Computed values

With TPSSh, we obtain for Ba₃NF₃ [Pm3̄m] a calculated E_g of 1.44 eV.
Calculations on Pt₅Pd [Cmmm] with DFT (r2SCAN) yield a calculated E_g of 0.00 eV.
With DFT (LDA), we obtain for HgCd6SeTe6 [R3m] (remark: doubtful: the gap is so narrow that the bands may be crossed or inverted) a calculated E_g of 0.03 eV.
Calculations on TaV₂Si₆ [C222] (on the lattice of TaNb2Si6) with HISS yield a calculated E_g of 0.00 eV.
Calculations on Sc₃In₃Ga₂N₈ [P2/m] with DFT (LDA) yield a calculated E_g of 1.26 eV.
Calculations on Sc₃Te₂Se [P3̄m1] (-3% uniaxial strain along [0001]) with sX-LDA yield a calculated E_g of 0.00 eV.
With rVV10, we obtain for BiSb₃STe₅ [Pm] (-1.2% uniaxial strain along [001]) (remark: doubtful: the gap is so narrow that the bands may be crossed or inverted) a calculated E_g of 0.08 eV.
With LAK, we obtain for Rb₂CdZnSb₂ [P6̄m2] (remark: doubtful: the gap is so narrow that the bands may be crossed or inverted) a calculated E_g of 0.05 eV.
With r2SCAN+D3(BJ), we obtain for B1 ZrN (+1.5% biaxial strain in the (111) plane) a calculated E_g of 0.00 eV. As measured, unstrained ZrN (NaCl type, Fm-3m) has a band gap of 0 eV (a metal, no gap).
Calculations on Ga₂SbBi [I4̄2d] with rSCAN yield a calculated E_g of 0.00 eV.
Calculations on Rb2InBiI6 [R3] (at 1 GPa) with DFT (r2SCAN) yield a calculated E_g of 0.95 eV.
With GW (G₀W₀@r2SCAN), we obtain for MgTiRhIn [F-43m] a calculated E_g of 0.88 eV.
With hybrid DFT (HSE06), we obtain for Mg₄LiAg₂ [R3̄m] a calculated E_g of 0.00 eV.
Calculations on Li₂YAlSeS₃ [Pm] (on the lattice of Li2YScSeS3) with GW (G₀W₀@r2SCAN) yield a calculated E_g of 2.73 eV.
With hybrid DFT (HSE06), we obtain for HfFeGa₅ [P4/mmm] (-3.6% uniaxial strain along [100]) a calculated E_g of 0.00 eV.
With vdW-DF-cx, we obtain for SrMgAu₂Ga₂ [P3̄m1] a calculated E_g of 0.00 eV.
With DSH, we obtain for RbCdYF₆ [P312] a calculated E_g of 11.50 eV.
With hybrid DFT (HSE06), we obtain for CdBiS₂Br [C2/m] a calculated E_g of 2.58 eV.
Calculations on W₃Sn [Pm3̄n] with hybrid DFT (HSE06) yield a calculated E_g of 0.00 eV.
With hybrid DFT (HSE06), we obtain for YPd5Si [P4/mmm] a calculated E_g of 0.00 eV.
With hybrid DFT (HSE06), we obtain for BaSrZn [P4/mmm] a calculated E_g of 0.00 eV.
Calculations on AgCuMn₂O₄ [P6̄m2] with SCAN+rVV10 (remark: not the ground state) yield a calculated E_g of 0.00 eV.
Calculations on YScCTe [P6̄m2] with HISS yield a calculated E_g of 0.00 eV.
With hybrid DFT (HSE06), we obtain for ZrTi2C [C2/m] a calculated E_g of 0.00 eV.
With hybrid DFT (HSE06), we obtain for Ta2Ti3N5 [P-6m2] (on the lattice of Ta2W3N5) a calculated E_g of 0.00 eV.
With evGW0@r2SCAN, we obtain for Mg₂CdZnS₄ [R3m] a calculated E_g of 2.36 eV.
Calculations on BaSrZnF6 [Imm2] with hybrid DFT (HSE06) yield a calculated E_g of 7.02 eV.
Calculations on MgHgSi₂As₄ [I4̄] (on the lattice of MgHgSi2P4) with M05-2X yield a calculated E_g of 3.76 eV.
With HSE06+D3(BJ), we obtain for ordered In₀.₂₅Al₀.₇₅Se [P6₃mc] a calculated E_g of 1.60 eV.
With hybrid DFT (HSE06), we obtain for Pb2SiGe3 [Imm2] a calculated E_g of 0.00 eV.
Calculations on Mn₂FeRu [Pmm2] (at 4 GPa) with DFT (r2SCAN) yield a calculated E_g of 0.00 eV.
Calculations on Pd₂Te₂I₃Br [Pm] with rVV10 yield a calculated E_g of 0.00 eV.